Computed values

Compound & Symmetry & Case & Functional & Remark & Result \\
\hline
(0001)-oriented trigonal As2 S1 Sc3 surface & P-3m1 & terminated by a half-occupied layer of S over Sc & r2SCAN meta-GGA & - & tensile surface stress averaged over directions -1.1 N/m \\
trigonal Ag2 Ba1 Mg1 O8 V2 & P-3 & Al substituting for Mg & r2SCAN with HSE06 band edges & further charges may be stable & zero phonon line (hole capture at charge 0) 3.37 eV; relaxation energy (hole capture at charge 0) 0.82 eV; mean phonon energy (hole capture at charge 0) 75 meV; lower bound on the Huang Rhys factor (hole capture at charge 0) 10.9; classical barrier to nonradiative capture (hole capture at charge 0) 1.97 eV; emission peak if radiative (hole capture at charge 0) 2.55 eV \\
Sr2SiO4 & Fddd & (001) surface, ending in 2 O over Sr2Si, from the bulk band edges & HSE06 hybrid DFT & - & electron affinity 1.5 eV \\
spinel MnFe2O4 & Fd-3m & (100) surface, ending in half a plane of Mn over 2 O, from the bulk band edges & HSE06 hybrid DFT & - & electron affinity 3.8 eV \\
(010)-oriented monoclinic Cu2 Si1 Te3 surface & Cc & terminated by a half-occupied layer of Cu2Te2 over CuSiTe2, from the bulk band edges & HSE06 hybrid DFT & - & electron affinity 4.0 eV \\
orthorhombic F2 La3 Nb1 O4 Se2 & Pnma & F vacancy, site 4c at 0.06 0.25 0.83 & HSE06 hybrid DFT & further charges may be stable; By its imaginary polar vibration the perfect crystal would distort at 0 K, and these numbers are for the undistorted form & transition level above valence band (+1/0) 2.15 eV; transition level below conduction band (+1/0) 0.52 eV \\
(111)-oriented monoclinic O8 Ti3 Zn2 surface & C2/m & terminated by O over O and Ti, from the bulk band edges & HSE06 hybrid DFT & - & electron affinity 4.2 eV \\
(01-12)-oriented InMo6S8 Chevrel phase surface & - & terminated by S over a half-occupied layer of S and Mo & r2SCAN meta-GGA & - & outer atoms move out from slab middle (S) 0.12 Å \\